First-principles data

Q: What does r2SCAN-L give for Al on the As site (Al_As) in tetragonal ScPd5As in P4/mmm, #123 (1 in 4)?
A: The density of electronic states g(E) within roughly 0.4 eV on either side of the Fermi level is 0.214 states/eV per atom.

Task: estimate the WC result for Zr on the Hf site (Zr_Hf) (15-fold site) in hexagonal Hf5Si3 in P63/mcm, #193 (10% Zr).
Answer: density of electronic states g(E) within roughly 0.4 eV on either side of the Fermi level 0.495 states/eV per atom

Task: estimate the PBEsol result for Ru2Ge in Pnma.
Answer: density of electronic states g(E) within roughly 0.4 eV on either side of the Fermi level 0.868 states/eV per atom

Q: What does r2SCAN+rVV10 give for trigonal Sr3Mn2FeO9 in P3m1, #156?
A: The density of electronic states g(E) within roughly 0.4 eV on either side of the Fermi level is 0.217 states/eV per atom, the spin polarization near EF is 53.40 % and the max. atomic spin moment ms is 3.197 μB.

Q: What does AM05 give for tetragonal In5Sn3 in P4/mmm, #123?
A: The density of electronic states g(E) within roughly 0.4 eV on either side of the Fermi level is 0.473 states/eV per atom.

Q: What does MS-B86bl give for a neutral vacant Si site (Va_Si) (site 3 of 3) in tetragonal Zr2RhPt3Si4 in P-4m2, #115 (40-atom cell)?
A: The density of electronic states g(E) within roughly 0.4 eV on either side of the Fermi level is 0.330 states/eV per atom.

Q: What does PBEsol give for a neutral vacant Mo site (Va_Mo) in orthorhombic MoRh2 in Cmcm, #63 (36-atom cell)?
A: The density of electronic states g(E) within roughly 0.4 eV on either side of the Fermi level is 0.910 states/eV per atom.

Task: estimate the HSE06 result for Ta on the Nb site (Ta_Nb) in hexagonal NiNbP2 in P63/mmc, #194 (1 in 8).
Answer: density of electronic states g(E) within roughly 0.4 eV on either side of the Fermi level 0.305 states/eV per atom

Q: What does r2SCAN give for neutral antisite Ge on the Ag sublattice (Ge_Ag) (site 2 of 2) in tetragonal Pd12Ag3Ge in P4/mmm, #123 (32-atom cell)?
A: The density of electronic states g(E) within roughly 0.4 eV on either side of the Fermi level is 0.746 states/eV per atom.

Q: What does HISS give for neutral interstitial O (O_i) in tetragonal Sr2Ir3AgGa4 in P-4m2, #115 (30-atom cell)?
A: The density of electronic states g(E) within roughly 0.4 eV on either side of the Fermi level is 0.334 states/eV per atom.

Q: What does PBEsol give for a neutral vacant Al site (Va_Al) in rhombohedral Ba2Mg3Al in R-3m, #166 (24-atom cell)?
A: The density of electronic states g(E) within roughly 0.4 eV on either side of the Fermi level is 0.846 states/eV per atom.

Q: What does PBEsol give for a neutral vacant Ir site (Va_Ir) (site 1 of 3) in monoclinic YIr3 in C2/m, #12 (36-atom cell)?
A: The density of electronic states g(E) within roughly 0.4 eV on either side of the Fermi level is 0.855 states/eV per atom.

Q: What does SG4 give for Zn on the Cu site (Zn_Cu) in tetragonal Cu2NiAsS4 in I-42m, #121 (1 in 8)?
A: The density of electronic states g(E) within roughly 0.4 eV on either side of the Fermi level is 0.544 states/eV per atom.

Task: estimate the r2SCAN+SOC result for orthorhombic Sr2Pd5Au5 in Pmmm, #47.
Answer: density of electronic states g(E) within roughly 0.4 eV on either side of the Fermi level 0.438 states/eV per atom

Task: estimate the LDA result for a neutral vacant Mo site (Va_Mo) in tetragonal TiMoAl4 in I-4m2, #119 (48-atom cell).
Answer: density of electronic states g(E) within roughly 0.4 eV on either side of the Fermi level 0.580 states/eV per atom

Q: What does r2SCAN+rVV10 give for rhombohedral Sc2Ge3S3Te3 in R3m, #160?
A: The density of electronic states g(E) within roughly 0.4 eV on either side of the Fermi level is 0.240 states/eV per atom.